Computed values

1. CaY₂ZrO₆ (R3), Cd-for-Y substitution (site 2 of 2), 1 out of 8: r²SCAN-L total magnetization of the cell 1 μB, largest single-site spin moment (m_max) 0.159 μB
2. β-indium monoselenide (P6₃/mmc), Ta-for-Se substitution, 1 out of 16: PBEsol (remark: doubtful: the moment doesn't fit the electron count, so bands are partly filled on this k-mesh) total magnetization of the cell 0.808 μB, largest single-site spin moment (m_max) 0.342 μB
3. Ca3SbBr3 (Pm-3m), neutral Sb-on-Br antisite, 28-atom cell: PBEsol+D3(BJ)-ATM (remark: doubtful: the moment doesn't fit the electron count, so bands are partly filled on this k-mesh) total magnetization of the cell 1.852 μB, largest single-site spin moment (m_max) 0.797 μB
4. Li₄Ca₂MgSi₂N₆ (C2/m), In-for-Si substitution, 1 out of 4: rMS-RPBEl total magnetization of the cell 1 μB, largest single-site spin moment (m_max) 0.187 μB
5. KAs4O6Br (P6/mmm), neutral Br interstitial, 36-atom cell: BLYP+D3 total magnetization of the cell 1 μB, largest single-site spin moment (m_max) 0.441 μB
6. Fe₂P₂O₇ (ferrous pyrophosphate) (C2/m), Ge-for-P substitution, 1 out of 6: r2SCAN total magnetization of the cell 25 μB, largest single-site spin moment (m_max) 3.701 μB
7. In₃NP₂ (P3m1), neutral missing In atom (next to 1 N), +0.8% biaxial strain in the (0001) plane (cubic {111}), 24-atom supercell: LDA total magnetization of the cell 1.017 μB, largest single-site spin moment (m_max) 0.800 μB
8. Ba2UMnO6 (Fm-3m), neutral U-on-Mn antisite, 40-atom cell: LDA+U total magnetization of the cell 19 μB, largest single-site spin moment (m_max) 4.512 μB
9. Bi₄Si₃O₁₂ (bismuth orthosilicate) (I4̄3d), Mg-for-Bi substitution, 1 out of 8: optPBE-vdW total magnetization of the cell 0.922 μB, largest single-site spin moment (m_max) 0.044 μB
10. Ba₂ScTiO₆ (Fm3̄m), neutral H at an interstitial site, calculated in a cell of 30 atoms: HSE12 total magnetization of the cell 2 μB, largest single-site spin moment (m_max) 0.470 μB
11. Mg₄HfSnO₈ (F4̄3m), In-for-Sn substitution, 1 out of 4: r²SCAN+D3(BJ) total magnetization of the cell 1 μB, largest single-site spin moment (m_max) 0.130 μB
12. TiSn2O6 (P42/mnm), N substituting for O (site 2 of 2), 1 in 24: PBEsol total magnetization of the cell 1 μB, largest single-site spin moment (m_max) 0.681 μB
13. SrSeO₃ (strontium selenite) (Pnma), Sb-for-Se substitution, 12.5% Sb doping: PBEsol (remark: doubtful) total magnetization of the cell 0.333 μB, largest single-site spin moment (m_max) 0.058 μB
14. half-Heusler TiPtGe (F4̄3m), Bi-for-Pt substitution, 12.5% Bi doping: LDA (remark: doubtful: the moment doesn't fit the electron count, so bands are partly filled on this k-mesh) total magnetization of the cell 2.656 μB, largest single-site spin moment (m_max) 0.334 μB
15. LiBaSb (P6₃/mmc), Zn-for-Li substitution, 1 out of 8: PBEsol (remark: doubtful) total magnetization of the cell 0.200 μB, largest single-site spin moment (m_max) 0.013 μB
16. In4Ga2Se5S (P3m1), neutral In vacancy (site 2 of 4), 36-atom cell: rVV10 (remark: doubtful: the moment doesn't fit the electron count, so bands are partly filled on this k-mesh) total magnetization of the cell 0.556 μB, largest single-site spin moment (m_max) 0.121 μB
17. LuVO₄ (lutetium orthovanadate) (C2/c), Re-for-Lu substitution, 1 out of 4: vdW-DF-cx (remark: doubtful: the moment doesn't fit the electron count, so bands are partly filled on this k-mesh) total magnetization of the cell 3.367 μB, largest single-site spin moment (m_max) 1.826 μB
18. monazite lanthanum phosphate, N-for-O substitution (site 2 of 4), 1 out of 16: r2SCAN total magnetization of the cell 1 μB, largest single-site spin moment (m_max) 0.555 μB
19. Ga₂Al₂P₃Sb (P3m1), Ge-for-Al substitution (next to 3 P and 1 Sb), 25% Ge doping: PBE0 (remark: doubtful) total magnetization of the cell 0.375 μB, largest single-site spin moment (m_max) 0.075 μB
20. scheelite-type barium tungstate, Mg-for-W substitution, 12.5% Mg doping: r2SCAN total magnetization of the cell 4 μB, largest single-site spin moment (m_max) 0.834 μB
21. BaV3O8 (P21/m), Ga substituting for V (site 3 of 3), 1 in 12: PBEsol total magnetization of the cell 2 μB, largest single-site spin moment (m_max) 0.443 μB
22. La₃InO₆ (Cmc2₁), Cd-for-In substitution, 1 out of 4: r²SCAN+rVV10 total magnetization of the cell 1 μB, largest single-site spin moment (m_max) 0.500 μB
23. wurtzite indium phosphide, Te-for-In substitution, 1 out of 24: AM05 total magnetization of the cell 0.992 μB, largest single-site spin moment (m_max) 0.207 μB
24. FeSi2 (Cmce), Au substituting for Fe (site 2 of 2), 1 in 8: PBEsol (remark: doubtful: the moment doesn't fit the electron count, so bands are partly filled on this k-mesh) total magnetization of the cell 0.511 μB, largest single-site spin moment (m_max) 0.137 μB
25. chalcopyrite silver indium sulfide (I4̄2d), Zr-for-In substitution, 12.5% Zr doping: EV93 total magnetization of the cell 0.910 μB, largest single-site spin moment (m_max) 0.480 μB
26. InAl₂B₃N₆ (Cm), neutral missing N atom (site 1 of 6), calculated in a cell of 36 atoms: r2SCAN total magnetization of the cell 1 μB, largest single-site spin moment (m_max) 0.101 μB
27. CrFCl₂ (Immm), Se-for-Cl substitution, 1 out of 16: MVS total magnetization of the cell 1.003 μB, largest single-site spin moment (m_max) 2.916 μB
28. InSb (indium antimonide), Co-for-In substitution, 1 out of 16: PBEsol (remark: doubtful: the moment doesn't fit the electron count, so bands are partly filled on this k-mesh) total magnetization of the cell 2.889 μB, largest single-site spin moment (m_max) 1.590 μB
29. MoVTe₄ (P3̄m1), Al-for-vanadium substitution, 1 out of 6: r²SCAN+rVV10 (remark: doubtful: the moment doesn't fit the electron count, so bands are partly filled on this k-mesh) total magnetization of the cell 5.875 μB, largest single-site spin moment (m_max) 1.552 μB
30. Sn₃Si₅ (Pm), Er-for-Sn substitution (site 1 of 3), 1 out of 12: HSE06 (remark: doubtful) total magnetization of the cell 2.75 μB, largest single-site spin moment (m_max) 2.937 μB
31. Ag₂MnGeS₄ (I4̄), neutral Cu at an interstitial site, calculated in a cell of 32 atoms: WC (remark: doubtful) total magnetization of the cell 0.333 μB, largest single-site spin moment (m_max) 4.231 μB
32. MgMn2SnO6 (R3), neutral Sn-on-Mn antisite (site 1 of 2), 40-atom cell: LDA total magnetization of the cell 29 μB, largest single-site spin moment (m_max) 4.516 μB